Computed values

Q: What does HSE06+D3 give for Cl in No. 64 (at 2 GPa)?
A: The theoretical electronic band gap is 4.23 eV.

Q: What does DD-r2SCANH give for Rb2Na2ZrS3Se in No. 1?
A: The theoretical electronic band gap is 5.22 eV.

Q: What does r2SCAN meta-GGA give for LiAgGa2Te4 in I-4?
A: The theoretical electronic band gap is 1.48 eV.

Task: estimate the PBEsol+DMFT result for ordered Ta0.75Nb0.25N in No. 25.
Answer: theoretical electronic band gap 0.00 eV

Task: estimate the DFT-LDA result for Fe9AlZn2 in No. 164.
Answer: theoretical electronic band gap 0.00 eV

Task: estimate the PBEsol+DMFT result for Mg2Mn3O8 in No. 186 (remark: doubtful: the cells may differ in a second way, such as a distortion that only some of them made, so their differences needn't come from the stated change).
Answer: theoretical electronic band gap 2.02 eV

Q: What does DFT (PBEsol) give for RbLi2AsBr6 in R-3 (on the lattice of RbLi2SbBr6)?
A: The theoretical electronic band gap is 3.05 eV.

Q: What does r2SCAN+rVV10 give for In2SnPb in No. 119 (+2% uniaxial strain along [010], other dimensions held)?
A: The theoretical electronic band gap is 0.00 eV.

Q: What does HSE06 hybrid DFT give for CaNi2Sn2O7 in I4/mmm (remark: not the ground state)?
A: The theoretical electronic band gap is 2.82 eV.

Task: estimate the r2SCAN meta-GGA result for Fr2WOCl5 in No. 107 (+2% biaxial strain in the (001) plane).
Answer: theoretical electronic band gap 0.00 eV

Task: estimate the DFT (PBEsol) result for KNaMg2As2 in No. 99.
Answer: theoretical electronic band gap 0.96 eV

Q: What does r2SCAN0 give for Ca4N2ClI in No. 187 (-3% uniaxial strain along [11-20], other dimensions held)?
A: The theoretical electronic band gap is 4.25 eV.